4H-silicon carbide, Cl-H pair (Cl_C–Hᵢ), 4H polytype, charge -1, spin 1/2, on the hexagonal site of C, about C1 symmetry, nucleus: C with 4 Si at 1.84 to 1.89 Å, 1.84 Å from the atom with the most spin by r²SCAN on HSE06 geometries (remark: in a test radical the isotropic part was over 25% off the all-electron value) => isotropic ¹³C hyperfine coupling a 25.6 MHz, axial ¹³C hyperfine coupling b (A∥ = a + 2b) 2.84 MHz
C in Fd-3m, Cl on C's site, charge 0, spin 3/2, about C2v symmetry, nucleus: C with 4 C at 1.51 to 1.58 Å, 3.2 Å from the atom with the most spin, mean of 4 alike by PBEsol on HSE06 geometries (remark: the ground state is unsure) => isotropic ¹³C hyperfine coupling a 10.0 MHz, axial ¹³C hyperfine coupling b (A∥ = a + 2b) 0.46 MHz, net spin on the atom (in its Voronoi cell) 0.017 electrons
low quartz (silica), C-vacancy pair (C_Si–V_O), charge +1, spin 1/2, about C1 symmetry, nucleus: C with 3 O at 1.27 to 1.28 Å, part of the defect, 3.67 Å from the atom with the most spin by PBEsol on HSE06 geometries (remark: this charge is never the stable one) => isotropic ¹³C hyperfine coupling a -0.63 MHz, axial ¹³C hyperfine coupling b (A∥ = a + 2b) 0.67 MHz, net spin on the atom (in its Voronoi cell) 0.024 electrons
monoclinic hafnium oxide in #14, C-F pair (C_O–F_O), charge +2, spin 1/2, on the O site with 3 Hf at a mean 2.08 Å and the O site with 3 Hf at a mean 2.08 Å, about C1 symmetry, nucleus: C with 1 O at 1.45 Å and 2 Hf at 2.18 to 2.20 Å, part of the defect and with the most spin by DD-PBE0 on HSE06 geometries => isotropic ¹³C hyperfine coupling a 94.0 MHz, axial ¹³C hyperfine coupling b (A∥ = a + 2b) 63.8 MHz, net spin on the atom (in its Voronoi cell) 0.721 electrons
β-silicon nitride, C-C pair (C_N–C_N), charge -1, spin 1/2, on the N site with 3 Si at a mean 1.73 Å and the N site with 3 Si at a mean 1.73 Å, about C3h symmetry, nucleus: C with 3 Si at 1.78 Å, part of the defect and with the most spin, mean of 2 alike by DFT-HSE06 (remark: this charge is never the stable one) => isotropic ¹³C hyperfine coupling a 71.8 MHz, axial ¹³C hyperfine coupling b (A∥ = a + 2b) 39.0 MHz, net spin on the atom (in its Voronoi cell) 0.408 electrons, net s spin on the atom (in its PAW sphere) 0.017 electrons, net p spin on the atom (in its PAW sphere) 0.217 electrons